Simulation summary

At the r2SCAN level, the O atom (of those within 4 Å) whose 1s level changes most at an O vacancy (charge 0) in gallium zinc oxide (amorphous, 1 Ga per 1 Zn) (remark: such values missed their lab check; a learned potential made the glass) shows a ¹⁷O NMR quadrupolar coupling magnitude abs(C_Q), averaged over 8 sites of 4.39 MHz, a smallest magnitude of C_Q = e²qQ/h for ¹⁷O among 8 sites of 2.66 MHz, a max abs(C_Q) of ¹⁷O over 8 sites of 6.36 MHz and a standard deviation (1σ) of the magnitude of the ¹⁷O quadrupolar coupling constant C_Q over 8 sites of 1.28 MHz.

At the ωB97M-V/SMD//B3LYP-D4 with 12 explicit outer waters level, the reaction [Ge(OH)4] + H3PO4 ⇌ [Ge(H2PO4)(OH)3(H2O)] in aqueous solution (ligand, in any protonation state: phosphate) (remark: not checked against measurements, and ωB97M-V/SMD's mean absolute error on binding constants is 1.8 log units) shows a decimal logarithm of the equilibrium constant K at 25 °C of 0.2 and a standard free energy of reaction (ΔG°_r, 25 °C) of -1.0 kJ mol⁻¹.

At the r²SCAN+rVV10//rev-vdW-DF2 level, the reaction H2O* + I* → HI* + OH* on Al-terminated γ-TiAl(110) (remark: the same calculation in rev-vdW-DF2 missed its lab check; a lower minimum lies just before the saddle; the slab's lower magnetic state isn't used) shows an Ea relative to separately adsorbed reactants of 0.71 eV.

According to ωB97M-V//r²SCAN+rVV10, the reaction N-H* + HfCpCl3 → N-Hf(C5H5)Cl2* + HCl (HfCpCl3 = trichloro(cyclopentadienyl)hafnium) on AlN(0001), with NH2 on three in four of the top Al atoms and NH3 on the rest (1.00 nm² cell) (remark: not checked against measurements; the polar slab has an unscreened field) has a reaction energy including product desorption, relative to the separated reactants of -0.15 eV.

According to optB88-vdW//rev-vdW-DF2, the reaction Rh(MeCp)* + O* → Rh(cyclo[C(CH2)CHCHCHCH])* + OH* on Rh(211) (remark: the same calculation in rev-vdW-DF2 missed its lab check) has an Ea relative to separately adsorbed reactants of 1.43 eV.

At the r2SCAN level, N segregant at the coincidence interface between Cu(111) and β-Si3N4(0001) (one impurity atom per 0.50 nm², near-coincidence match of 9:1 surface cells, in-plane rotation 0°, misfit accommodated by straining Si3N4 -0.3% and -0.3%) (remark: this method missed its lab check; an idealized interface, with no sites tried inside the Si3N4; may not be fully relaxed; the conductor would break within itself first; the fracture surfaces are metastable) shows a Rice-Wang embrittlement energy per solute atom, signed negative for embrittlers and positive for cohesion enhancers, solute ending up on the Cu fracture surface of 0.61 eV and a change in ideal work of separation per area, solute remaining on the Cu surface of 0.20 J/m^2.

At the r²SCAN ΔSCF on r²SCAN+rVV10 geometries level, a C atom (bonded to 3 H and C; 2.8 Å above the adsorbate-free surface's top heavy atom; one of 2 alike) of intact adsorbed tBuCOOH on bare TiN(100) (coverage 0.86 per nm²) (remark: not checked against measurements; at best metastable, as a reacted form is lower) shows an initial-state part of the C 1s shift (relative to C bonded to 3 H and C in gaseous tBuCOOH, after adding the adsorbate-free surface's work function) of -0.10 eV.

According to B3LYP-D4/C-PCM, the third transition state in the aqueous cleavage of the Si-Si bond of SiH(SiH3)(OH)-SiH3 (a cluster model of silicon) by F⁻ (3 further explicit waters, etchant at 1 mol/L, associative path; at this point: H transfer) has an internuclear distance of the scissile Si–Si bond to the leaving group of 4.029 Å and a magnitude of the imaginary vibrational frequency of 829 cm^-1.

According to r²SCAN+rVV10, the reaction SiH2Cl2(g) → SiHCl2* + H* (dissociative adsorption) at the two atoms of one dimer (bare Si and bare Si) on clean Si(001)-(2×1) with a subsurface Sn atom under the reaction site (2.36 nm² supercell) has a R(Si-Si) in the transition-state geometry, new bond of 2.87 Å, a R(H-Si) in the transition-state geometry, new bond of 1.66 Å, a TS bond length of the Si–H bond that is cleaved of 1.62 Å and a lower bound on the imaginary frequency of the transition state of 81 cm^-1.

According to B2GP-PLYP-D3(BJ)//ωB97X-D3(BJ), the gas-phase ion-pair formation e⁻ + GaMe2(hfac) → GaMe(hfac)⁺ + CH3⁻ + e⁻ (hfac: hexafluoroacetylacetonato) (remark: not checked against measurements) has a thermodynamic energy threshold E_thr at 0 K of 9.68 eV.

According to r²SCAN on r²SCAN+rVV10 geometries, the reaction Ta-N + H2O → Ta-OH + H-N of one molecule with one Ta-N bond in amorphous Ta3N5 (at one 2.09 Å bond picked as typical, with the attacked Ta bonded to 5 N, and the leaving N to 4 Ta at angles of 97°, 99° and 148° to the bond) (remark: barely checked against measurements; a learned potential made the glass; other bonds change too; probably about 0.2 eV too low, to judge by coupled cluster on molecules; the search is unsure in glasses with a metal; the attacked bond doesn't fully break) has an ETS (vs. free gas + empty glass) of 0.55 eV and an activation energy relative to the molecule's lowest-energy state next to the bond of 0.83 eV.

At the r²SCAN+rVV10 level, the reaction nPrCOOH → C4H7O2* + H* (by C-H scission; nPrCOOH = butanoic acid) on clean W(110) (surface cell area 1.13 nm²) shows a Bader charge on the reacting C atom in the transition state of -0.11 e and a Bader charge on the reacting H atom in the transition state of -0.19 e.

At the LAK on r²SCAN geometries level, an O atom (bonded to 1 In and 3 Zn; 2.78 Å from the defect) at an O vacancy holding two H (charge 0; as two H on metals; the missing O was bonded to 3 In and 1 Zn; nearest metals Zn at 2.1 Å, In at 2.2 Å, In at 2.3 Å, In at 2.5 Å and Zn at 3.1 Å) in a-In–Ga–Zn–O with cation ratio In:Ga:Zn = 4:2:3 (remark: such values missed their lab check; a learned potential made the glass) shows a ¹⁷O NMR quadrupolar coupling parameter C_Q of 3.00 MHz.

At the rev-vdW-DF2//r²SCAN+rVV10 level, the reaction Pb (adatom) + Si (top layer) → Pb (top layer) + Si (adatom) (an adatom's exchange into the top layer) on 2×1-reconstructed clean Si(001) surface at +3.0% biaxial in-plane strain (2.51 nm² supercell) (remark: not checked against measurements) shows a reaction energy (ΔE_rxn) of 0.30 eV.

At the LAK on r²SCAN geometries level, an O atom (bonded to 2 In and 2 Ga; 3.22 Å from the defect) at interstitial H (charge -1; as a hydroxyl; nearest metals Ga at 2.4 Å, In at 2.5 Å, Ga at 2.8 Å, Ga at 2.9 Å and In at 3.0 Å) in amorphous In-Ga-Zn oxide (In:Ga:Zn = 1:2:1) (remark: such values missed their lab check; a learned potential made the glass; it may ionize in a larger cell; metals trap two of the electrons, and in HSE06 such forms are almost never as stable as charge +1; includes a lasting rearrangement of the glass) shows a ¹⁷O NMR quadrupolar coupling parameter C_Q of -2.21 MHz.

At the ωB97X-D3(BJ) level, the gas-phase abstraction RuCl2(CO)3 + H → RuCl(CO)3 + HCl shows an entropy of activation at 298 K and 1 bar (doublet pathway, from separated reactants) of -97.8 J/(mol K) and a zero-point energy of the doublet transition state relative to the separated reactants of 12.4 kJ mol⁻¹.